{"compound": "Mg2Pd3Sn3", "space_group": "P63/mcm", "system": "(10-11) surface, 10.9 Å film", "method": "HSE06", "computed band gap [eV]": 0.0}
{"compound": "monoclinic intermetallic La₃Rh₂Pt₇", "space_group": "C2/m", "system": "neutral xenon interstitial, 36-atom cell, chemical potentials of the pure elements", "method": "PET-OMat-S (machine-learned potential)", "energy of formation [eV]": 6.7}
{"compound": "rhombohedral intermetallic Nb₃Ru₄Ga", "space_group": "R-3m", "method": "PBEsol", "bulk modulus K [GPa]": 253}
{"compound": "rhombohedral La₃Ga₆Si₅Ge", "space_group": "R3", "method": "PBEsol", "mean density of states in a window of roughly ±0.4 eV centred on E_F [states/eV per atom]": 0.372, "alloy formation enthalpy from the P-3m1 parent compounds LaGa₂Ge₂ and LaGa₂Si₂ [meV/atom]": -0.196}
{"compound": "TaNbMoP3", "space_group": "Amm2", "system": "(010) surface, 6.5 Å film", "method": "PBEsol", "remark": "doubtful: the cells may differ in a second way, such as a distortion that only some of them made, so their differences needn't come from the stated change", "electron work function [eV]": 4.4}
{"compound": "PtS", "space_group": "P42/mmc", "system": "Nb substituting for Pt, 1 in 16", "method": "PBEsol", "remark": "doubtful", "total spin magnetic moment of the cell [Bohr magnetons]": 0.251, "highest spin magnetic moment among all atomic sites [Bohr magnetons]": 0.076}
{"compound": "monoclinic KH₃Cu₂P₂O₈F₂", "space_group": "C2/m", "method": "LDA", "computed maximum gap around the Fermi energy [eV]": 3.013, "computed HOMO-LUMO gap [eV]": 0.041}
{"compound": "cubic cesium cobalt hydride Cs₃CoH₆", "space_group": "Fm-3m", "method": "r²SCAN", "lattice parameter a [Å]": 8.930}
{"compound": "monoclinic titanium nitride Ti₆N₅", "space_group": "C2/m", "system": "(110) surface, film thickness 4.3 Å", "method": "HSE06", "mean density of states in a window of roughly ±0.2 eV centred on E_F [states/eV per atom]": 0.581}
{"compound": "trigonal titanium tin sulfide Ti₂SnS₆", "space_group": "P-31m", "method": "LDA (VWN)", "mean density of states in a window of roughly ±0.4 eV centred on E_F [states/eV per atom]": 0.243}
{"compound": "orthorhombic intermetallic LaCoAl", "space_group": "Pbcm", "system": "(100) surface, film thickness 11.1 Å", "method": "r2SCAN+rVV10", "E_surf [J m-2]": 0.9}
{"compound": "trigonal Fr₃HBr₂", "space_group": "P-3m1", "method": "HSE06", "computed band gap [eV]": 3.5}
{"compound": "triclinic ZnIn₂S₂Se₂", "space_group": "P1", "system": "arsenic on the sulfur site (site 2 of 2), 1-in-10 replacement", "method": "PBEsol", "total spin magnetic moment of the cell [Bohr magnetons]": 1, "highest spin magnetic moment among all atomic sites [Bohr magnetons]": 0.324}
{"compound": "CaPdGa2Si", "space_group": "C2", "method": "HISS", "volume [Å³/atom]": 18}
{"compound": "SrZn5", "space_group": "P6/mmm", "system": "Cu substituting for Zn (6-fold site), 1 in 30", "method": "r2SCAN+SOC", "remark": "doubtful: it includes the strain energy of another functional's geometry", "ΔE_sub [eV]": 0.2}
{"compound": "monoclinic scandium hafnium niobium oxide ScHf₂NbO₈", "space_group": "C2", "system": "nitrogen on the oxygen site (4-fold site), 1-in-16 replacement", "method": "HSE06", "computed maximum gap around the Fermi energy [eV]": 2.126, "computed HOMO-LUMO gap [eV]": 1.888, "total spin magnetic moment of the cell [Bohr magnetons]": 1, "highest spin magnetic moment among all atomic sites [Bohr magnetons]": 0.575}
{"compound": "monoclinic ruthenium platinum nickel silicide RuPt₄NiSi₄", "space_group": "Pm", "method": "HISS+SOC", "mean density of states in a window of roughly ±0.4 eV centred on E_F [states/eV per atom]": 0.291}
{"compound": "PdNiSn2", "space_group": "P-3m1", "method": "HSE12s", "computed band gap [eV]": 0.0}
{"compound": "tetragonal thallium aluminum gallium selenide Tl₂AlGaSe₄", "space_group": "I-42m", "method": "PBEsol", "G_Hill [GPa]": 16.95, "aggregate Young's modulus Y (VRH) [GPa]": 43.54, "highest Gamma-point phonon wavenumber of the calculated cell [cm⁻¹]": 361.8, "ν (Hill average)": 0.284, "polycrystalline longitudinal elastic wave velocity v_l [km s⁻¹]": 2.883, "transverse elastic wave velocity in the polycrystal [km s⁻¹]": 1.583}
{"compound": "Cr2As", "space_group": "P4/nmm", "system": "(001) surface, 6.2 Å film", "method": "PBEsol", "remark": "doubtful", "nearest-neighbor distance averaged over all atoms [Å]": 2.474, "height difference between the highest and lowest nuclei in the film [Å]": 3.826, "separation of the closest pair of atoms [Å]": 2.474}
{"compound": "L12 Ni3Fe", "space_group": "Pm-3m", "system": "(311) surface, 4.2 Å film", "method": "PBEsol", "mean density of states in a window of roughly ±0.2 eV centred on E_F [states/eV per atom]": 1.051, "spin polarization near the Fermi level [%]": -68.85, "highest spin magnetic moment among all atomic sites [Bohr magnetons]": 3.005}
{"compound": "zinc-blende InP", "space_group": "F-43m", "system": "Ta substituting for In, 1 in 16", "method": "LDA", "remark": "doubtful: it includes the strain energy of another functional's geometry", "ΔE_sub [eV]": 1.7}
{"compound": "rhombohedral lithium calcium silver arsenide Li₂CaAg₂As₂", "space_group": "R-3m", "system": "(10-11) surface, film thickness 11.2 Å", "method": "HISS", "remark": "doubtful: it includes the strain energy of another functional's geometry", "E_surf [J m-2]": 0.8}
{"compound": "monoclinic barium strontium gallium fluoride BaSrGa₂F₁₀", "space_group": "C2", "method": "PBEsol", "alloy formation enthalpy from the C2/c parent compounds SrGaF₅ and BaGaF₅ [meV/atom]": 2.740}
{"compound": "hexagonal Ga₂TeS", "space_group": "P6₃mc", "system": "isolated sheet, 1-layer", "method": "GW (G₀W₀@r2SCAN)", "computed minimum direct band gap [eV]": 2.581}
{"compound": "orthorhombic intermetallic Y₃Au₂Zn₃", "space_group": "Cmcm", "system": "(010) surface, film thickness 10.3 Å", "method": "PET-OMAD-S (machine-learned potential)", "E_surf [J m-2]": 0.9}
{"compound": "Ti5Co6Zn", "space_group": "Immm", "system": "(001) surface, 12.4 Å film", "method": "r²SCAN", "remark": "doubtful", "net spin moment [μ_B/atom]": 0.2}
{"compound": "NaCl-type indium monoarsenide", "method": "vdW-DF-cx", "mean density of states in a window of roughly ±0.2 eV centred on E_F [states/eV per atom]": 0.602, "average electron speed at the Fermi level [10⁵ m/s]": 8.072}
{"compound": "hexagonal intermetallic RhAl₂", "space_group": "P-62m", "system": "palladium on the rhodium site (site 1 of 2), Pd doping level: 16.7%", "method": "rMS-RPBEl", "mean density of states in a window of roughly ±0.4 eV centred on E_F [states/eV per atom]": 0.284}
{"compound": "hexagonal yttrium palladium arsenide Y₂PdAs₂", "space_group": "P6₃mc", "system": "(11-20) surface, film thickness 4.2 Å", "method": "PBEsol", "computed minimum direct band gap [eV]": 0.548}
{"compound": "monoclinic La₃NTeSe", "space_group": "P2₁/m", "system": "(010) surface, film thickness 6.3 Å", "method": "r²SCAN", "mean density of states in a window of roughly ±0.2 eV centred on E_F [states/eV per atom]": 0.743}
{"compound": "CsMgTlCl6", "space_group": "P312", "system": "(11-20) surface, 9.9 Å film", "method": "PBEsol", "E_surf [J m-2]": 0.2}